DFT results

Compound & Symmetry & Method & Result \\
\hline
ScP2Se6 & R3, No. 146 & r2SCAN+rVV10 & worst-axis resistivity scaling figure of merit ρ0 × λ 185 ×10⁻¹⁶ Ω m²; spin polarization of the current -94 % \\
YScPtGa & Amm2 & r²SCAN & worst-axis resistivity scaling figure of merit ρ0 × λ 33.8 ×10⁻¹⁶ Ω m² \\
CaMgPt2P2 & Pmc2_1, No. 26 & r²SCAN & worst-axis resistivity scaling figure of merit ρ0 × λ 108 ×10⁻¹⁶ Ω m² \\
Chevrel phase LiMo6Se8 & - & r²SCAN & worst-axis resistivity scaling figure of merit ρ0 × λ 47.4 ×10⁻¹⁶ Ω m² \\
La3YMg4 & P4/mmm & r²SCAN & worst-axis resistivity scaling figure of merit ρ0 × λ 54.1 ×10⁻¹⁶ Ω m²; spin polarization of the current -4 % \\
BaIrAl6 & P4/mmm, No. 123 & r²SCAN & worst-axis resistivity scaling figure of merit ρ0 × λ 31.0 ×10⁻¹⁶ Ω m² \\
Rh2Al & Cmcm, No. 63 & r²SCAN & worst-axis resistivity scaling figure of merit ρ0 × λ 16.8 ×10⁻¹⁶ Ω m² \\
ScZr2Ga9 & P4/mmm, No. 123 & r²SCAN & worst-axis resistivity scaling figure of merit ρ0 × λ 12.6 ×10⁻¹⁶ Ω m² \\
HfRh2 & Cmmm, No. 65 & r²SCAN & worst-axis resistivity scaling figure of merit ρ0 × λ 21.8 ×10⁻¹⁶ Ω m² \\
Ca3In4Al2 & C2/m, No. 12 & r²SCAN & worst-axis resistivity scaling figure of merit ρ0 × λ 34.1 ×10⁻¹⁶ Ω m² \\
Y2FeCo3Si4 & P-4m2 & r²SCAN & worst-axis resistivity scaling figure of merit ρ0 × λ 18.1 ×10⁻¹⁶ Ω m² \\
Ni8GaAs2 & C2/m, No. 12 & r²SCAN & worst-axis resistivity scaling figure of merit ρ0 × λ 15.1 ×10⁻¹⁶ Ω m² \\
Mo2Rh9Pd & P4/mmm & r²SCAN & worst-axis resistivity scaling figure of merit ρ0 × λ 14.6 ×10⁻¹⁶ Ω m² \\
La3Sc7Pt4 & C2/m & r²SCAN & worst-axis resistivity scaling figure of merit ρ0 × λ 30.7 ×10⁻¹⁶ Ω m² \\
YIr3Ge2 & P6/mmm, No. 191 & r²SCAN & worst-axis resistivity scaling figure of merit ρ0 × λ 39.3 ×10⁻¹⁶ Ω m² \\
TaMnCoIr & Pmmm, No. 47 & r²SCAN & worst-axis resistivity scaling figure of merit ρ0 × λ 18.9 ×10⁻¹⁶ Ω m²; spin polarization of the current 54 % \\
CaAg6Ga4 & P-6m2, No. 187 & r²SCAN & worst-axis resistivity scaling figure of merit ρ0 × λ 15.6 ×10⁻¹⁶ Ω m² \\
CrB-type YCo & - & r²SCAN & worst-axis resistivity scaling figure of merit ρ0 × λ 82.1 ×10⁻¹⁶ Ω m² \\
BaMn2Ga9 & P6/mmm, No. 191 & r²SCAN & worst-axis resistivity scaling figure of merit ρ0 × λ 28.0 ×10⁻¹⁶ Ω m² \\
Sr2Ni2Zn15 & R-3m, No. 166 & r²SCAN & worst-axis resistivity scaling figure of merit ρ0 × λ 23.0 ×10⁻¹⁶ Ω m² \\
Mg17IrAl11 & Cm, No. 8 & r²SCAN & worst-axis resistivity scaling figure of merit ρ0 × λ 25.0 ×10⁻¹⁶ Ω m² \\
Ti4Mo3Cu & Pmmm, No. 47 & r²SCAN & worst-axis resistivity scaling figure of merit ρ0 × λ 14.9 ×10⁻¹⁶ Ω m² \\
Sr2Mn12P7 & P-6, No. 174 & r²SCAN & worst-axis resistivity scaling figure of merit ρ0 × λ 59.3 ×10⁻¹⁶ Ω m²; spin polarization of the current -16 % \\
CaY2Pd9 & P4/mmm & r²SCAN & worst-axis resistivity scaling figure of merit ρ0 × λ 17.5 ×10⁻¹⁶ Ω m² \\
Ca6Au5As & Immm, No. 71 & r²SCAN & worst-axis resistivity scaling figure of merit ρ0 × λ 32.7 ×10⁻¹⁶ Ω m² \\
Zr3S4 & Cmmm, No. 65 & r²SCAN & worst-axis resistivity scaling figure of merit ρ0 × λ 15.6 ×10⁻¹⁶ Ω m² \\
Ni3Ge & P6_3/mmc, No. 194 & r²SCAN & worst-axis resistivity scaling figure of merit ρ0 × λ 20.9 ×10⁻¹⁶ Ω m² \\
SrNiAuSn2 & P4/nmm, No. 129 & r²SCAN & worst-axis resistivity scaling figure of merit ρ0 × λ 18.3 ×10⁻¹⁶ Ω m² \\
SrLaSi3 & Cmcm & r²SCAN & worst-axis resistivity scaling figure of merit ρ0 × λ 52.7 ×10⁻¹⁶ Ω m² \\
MgTi2Fe8Ga & R3m & r²SCAN & worst-axis resistivity scaling figure of merit ρ0 × λ 16.0 ×10⁻¹⁶ Ω m²; spin polarization of the current 52 % \\
Pd6PtGe2 & R-3m, No. 166 & r²SCAN & worst-axis resistivity scaling figure of merit ρ0 × λ 26.9 ×10⁻¹⁶ Ω m² \\
ScFeGa2 & Pnma, No. 62 & r²SCAN & worst-axis resistivity scaling figure of merit ρ0 × λ 31.9 ×10⁻¹⁶ Ω m²; spin polarization of the current 14 % \\